Compound & Case & Theory & Remark & Result \\
\hline
amorphous SiO$_{2}$ with 4.1 OH/nm² & reaction O-H* + RuO4 → O-RuO3(OH)* at a full inhibitor layer of butylphosphonic acid (bound by BuPO3H2 + OH* → PC4H10O3* + H2O; 3.4 per nm²), 1.45 nm² cell & rev-vdW-DF2//r2SCAN+rVV10 & not checked against measurements; one patch of a glass that a learned potential made; the slab has a lower form & ΔE$_{TS}$ (vs. separated reactants) 1.64 eV; activation barrier relative to the adsorbed state 2.18 eV; change in transition-state energy on inhibition, inhibited minus uninhibited, most favourable site on each surface 0.93 eV; reaction energy to the adsorbed products, relative to the separated reactants 1.66 eV \\
bare W(110) & reaction Hf(NMe2)4 → C8H23HfN4* + H* (by C-H scission; Hf(NMe2)4 = tetrakis(dimethylamido)hafnium) at a full inhibitor layer of bis(dimethylamino)dimethylsilane (bound by SiMe2(NMe2)2 → SiC4H12N* + C2H6N*; 1.3 per nm²), 1.48 nm² cell & optB88-vdW//r2SCAN+rVV10 & not checked against measurements; an unconfirmed saddle; the inhibitors move aside, over an unknown barrier & ΔE$_{TS}$ (vs. separated reactants) 0.84 eV; activation barrier relative to the adsorbed state 1.76 eV; change in transition-state energy on inhibition, inhibited minus uninhibited, most favourable site on each surface 3.76 eV \\
a-Si$_{3}$N$_{4}$ with 4.3 NH$_{2}$/nm² and 4.3 NH/nm² & reaction Ru(dmbd)(CO)3 → RuC9H10O3(NH2)* (in which the surface's Si-N bond parts, with what it took from the surface in brackets; Ru(dmbd)(CO)3 = tricarbonyl(2,3-dimethylbutadiene)ruthenium) at a full inhibitor layer of butanal (bound by butanal → C4H8O*; 0.9 per nm²), 1.16 nm² cell & r2SCAN+rVV10 & not checked against measurements; its edge-sharing tetrahedra may be unusually reactive; one patch of a glass that a learned potential made; the slab has a lower form & ΔE$_{TS}$ (vs. separated reactants) 0.57 eV; activation barrier relative to the adsorbed state 1.36 eV; change in transition-state energy on inhibition, inhibited minus uninhibited, most favourable site on each surface -0.42 eV; reaction energy to the adsorbed products, relative to the separated reactants 0.07 eV \\
clean Ru(0001) & reaction Ti(NMe2)4 → Ti(NMe2)3* + NMe2* (Ti(NMe2)4 = tetrakis(dimethylamido)titanium) at a full inhibitor layer of acetic acid (bound by AcOH → C2H3O2* + ½ H2; 7.6 per nm²), 1.57 nm² cell & rev-vdW-DF2//r2SCAN+rVV10 & not checked against measurements; from a constrained structure, not a true saddle; its electronic state is in doubt; the inhibitors move aside, over an unknown barrier & ΔE$_{TS}$ (vs. separated reactants) 6.26 eV; activation barrier relative to the adsorbed state 6.73 eV; change in transition-state energy on inhibition, inhibited minus uninhibited, most favourable site on each surface 8.57 eV \\